Task: estimate the DFT (PBEsol) result for SrTiO<sub>3</sub> in its perovskite form ((111) film clamped to the lattice of SrMoO3, space group Cc, pseudocubic axes a ≤ b ≤ c) (remark: the same calculation in r2SCAN+rVV10 missed its lab check; functionals give different space groups; the cell is polar, so this may be a frozen ferroelectric's response; r2SCAN+rVV10 missed a lab check of how strain shifts anatase's soft mode; omits the quantum motion that keeps real SrTiO3 non-polar).
Answer: soft-mode frequency along c 38 cm-1, soft-mode share of the ionic permittivity along a 0.27, soft-mode share of the ionic permittivity along b 0.43 and soft-mode share of the ionic permittivity along c 0.43